compound, space group, system, theory, substitutional energy [eV]
rhombohedral ZnCo₂RhSc₄, R-3m, "substitutional Ir on the Rh site, 1 out of 4", PBEsol, -0.16